Calculated properties

Crystal, Symmetry, Theory, Net moment [μB/atom]
TlOCl, R-3m, optB86b-vdW, 0.00
Ti3La4O12, R-3, r2SCAN, 0.00